| Compound | Symmetry | System | Method | Remark | Surface energy [J/m2] |
|---|---|---|---|---|---|
| HfCu2 | P6/mmm | (11-20) facet, 6.3 Å slab | vdW-DF3-opt2 | doubtful: it includes the strain energy of another functional's geometry | 2.22 |
| SrCuP | P-6m2 | (11-20) facet, 6.1 Å slab | r2SCAN+SOC | doubtful: it includes the strain energy of another functional's geometry | 1.02 |
| LaZr8 | I4/mmm | (001) facet, 4.5 Å slab | r2SCAN+SOC | - | 1.20 |
| TaNbW4 | P-3m1 | (11-20) facet, 9.0 Å slab | optPBE-vdW | doubtful: it includes the strain energy of another functional's geometry | 3.02 |
| VAlO3 | P2_1/m | (110) facet, 10.4 Å slab | SCAN+rVV10 | not the ground state; doubtful: it includes the strain energy of another functional's geometry | 1.37 |
| Ta3Te4 | P6_3/m | (0001) facet, 7.1 Å slab | HISS | doubtful: it includes the strain energy of another functional's geometry | 0.88 |
| SrLaAuGe | F-43m | (110) surface, 7.9 Å film | PET-OMat-S (machine-learned potential) | - | 0.58 |
| PtCu6 | I4/mmm | (001) facet, 11.4 Å slab | DFT (PBEsol) | - | 1.84 |
| Ag8Cu | P-1 | (001) facet, 12.2 Å slab | optB88-vdW | doubtful: it includes the strain energy of another functional's geometry | 1.22 |
| MgCdSTe | R3m | (11-20) facet, 10.8 Å slab | AM05 | doubtful: it includes the strain energy of another functional's geometry | 0.30 |
| CdZn4Se3Te2 | Imm2 | (010) facet, 4.2 Å slab | DFT (r2SCAN) | doubtful: it includes the strain energy of another functional's geometry | 0.29 |
| Sc2ZrO | Cmmm | (100) facet, 7.2 Å slab | DFT-LDA | doubtful: it includes the strain energy of another functional's geometry | 1.59 |
| Hf3Ti2In | Cmmm | (010) facet, 6.6 Å slab | hybrid DFT (HSE06) | doubtful: it includes the strain energy of another functional's geometry | 2.25 |
| Zr2CoGa | P21/m | (010) surface, 5.6 Å film | r2SCAN+rVV10 | - | 2.16 |
| HfCu2In | Fm-3m | (110) facet, 4.5 Å slab | r2SCAN+SOC | doubtful: it includes the strain energy of another functional's geometry | 1.47 |
| RbK2Bi | P-6m2 | (11-20) facet, 9.3 Å slab | PET-MAD-S 1.6 (machine-learned potential) | - | 0.28 |
| LaRhGe | C2/m | (001) surface, 10.4 Å film | r2SCAN+SOC | doubtful: it includes the strain energy of another functional's geometry | 0.86 |
| NdSBr | P21/c | (010) surface, 10.5 Å film | MACE-MPA-0 (machine-learned potential) | - | 0.71 |
| NiAl5 | P-3m1 | (11-20) facet, 8.4 Å slab | MACE-MPA-0 (machine-learned potential) | - | 1.09 |
| SrMgGe | Pnma | (100) facet, 7.8 Å slab | HISS | doubtful: it includes the strain energy of another functional's geometry | 1.01 |
| Sr3PdP4 | Immm | (100) facet, 11.5 Å slab | hybrid DFT (HSE06) | doubtful: it includes the strain energy of another functional's geometry | 1.05 |
| KLiCu2Cl4 | I222 | (001) surface, 8.0 Å film | DFT (r2SCAN) | - | 0.13 |
| PbSnPo2 | R-3m | (10-10) facet, 8.0 Å slab | HISS | doubtful: it includes the strain energy of another functional's geometry | 0.27 |
| BaPd2Al5 | Immm | (010) facet, 14.6 Å slab | PET-MAD-S 1.6 (machine-learned potential) | - | 1.22 |